Computed values

WC predicts that TiSiGe [Pm] (remark: doubtful: it includes the strain energy of another functional's geometry) has an alloy formation enthalpy from the Cmcm parent compounds TiSi2 and TiGe2 of 24.16 meV/atom.